When In8P7Sb [P-4m2] is calculated with DFT-LDA, the volume is 25.9 Å³ per atom.

When AgRh$_{2}$CoAl$_{4}$ [R$\bar{3}$m, #166] is calculated with GAM, the formation energy is -0.56 eV per atom.

When rutile-type RuO$_{2}$ ((110) in-plane biaxial strain of +1%) is calculated with DFT (r2SCAN), the strain normal to the (110) plane is -0.484 %.

We ran DFT (r2SCAN) on Ca$_{4}$CoSe$_{5}$ [R$\bar{3}$m, #166] and found that its largest spin moment on one atom is 2.521 μB.

When Nb$_{3}$Cr$_{2}$ [P4/mmm, #123] is calculated with PET-OMat-S (machine-learned potential) (remark: without LO-TO splitting), the highest zone-center phonon frequency is 271 cm⁻¹.

We ran hybrid DFT (HSE06) on CuCdF5 [C2/m] (remark: doubtful: the run may have ended in a false, metastable or unconverged electronic or spin state) and found that its net magnetic moment is 0.14 μB per atom.

We ran DFT (PBEsol) on CsNa$_{2}$Au$_{3}$Sb$_{2}$ [R$\bar{3}$m, #166] (remark: without LO-TO splitting) and found that its highest zone-center phonon frequency is 195 cm⁻¹.

We ran DFT (r2SCAN) on Ba$_{3}$As$_{2}$Bi [P$\bar{6}$2m, #189] and found that its elastic constant C13 is 19.19 GPa, its elastic constant C33 is 53.21 GPa, its elastic constant C44 is 16.33 GPa, its Poisson's ratio (Hill average) is 0.298, its longitudinal speed of sound in a polycrystal is 3.128 km/s and its transverse speed of sound in a polycrystal is 1.679 km/s.

When TiB12 [Fm-3m] (on the lattice of HfB12) is calculated with DFT (r2SCAN), the density of states within about 0.4 eV of the Fermi level is 0.141 states/eV per atom, the shear modulus (Hill average) is 188.4 GPa, the Young's modulus (Hill average) is 440.3 GPa, the elastic constant C11 is 382.6 GPa, the elastic constant C12 is 140.4 GPa and the elastic constant C44 is 253.5 GPa.

When Nb$_{5}$Se$_{4}$ [I4/m, #87] (uniaxial strain ε = +0.75% along [100]) is calculated with DFT (PBEsol), the density of states within about 0.2 eV of the Fermi level is 0.537 states/eV per atom, the energy relative to the unstrained cell is 0.266 meV/atom and the uniaxial stress, positive in tension is 0.678 GPa.

We ran MGGAC on ordered Rb$_{0.5}$K$_{0.5}$PbP [P3m1, #156] (same cell size and shape as RbKPb$_{2}$As$_{2}$) and found that its hole mass (harmonic mean over directions) is 0.638 m_e.

When Ga3Al3Sb2PAs3 [Cm] is calculated with hybrid DFT (HSE06), the calculated smallest direct gap is 1.795 eV and the hole mass (harmonic mean over directions) is 0.193 m_e.

When Kr [Fm$\bar{3}$m, #225] (pressure: 6 GPa) is calculated with DFT (r2SCAN), the median energy of the optical transitions is 13.37 eV.

We ran DFT-LDA on NaNbO3 [P4mm] (+5.4% shear strain between [001] and [110]) (remark: doubtful) and found that its hole mass (harmonic mean over directions) is 1.570 m_e.

We ran DFT (PBEsol) on Ba$_{2}$AlSiP [P2$_{1}$/m, #11] and found that its shear modulus (Hill average) is 10.14 GPa, its Young's modulus (Hill average) is 26.61 GPa, its Poisson's ratio (Hill average) is 0.313, its longitudinal speed of sound in a polycrystal is 3.117 km/s, its transverse speed of sound in a polycrystal is 1.628 km/s and its elastic Debye temperature is 172.0 K.

We ran DD-RSH-CAM on ordered Mg$_{0.25}$Hg$_{0.5}$Zn$_{0.25}$Te [P$\bar{4}$m2, #115] (uniaxial strain ε = +1% along [001]) and found that its calculated smallest direct gap is 1.291 eV.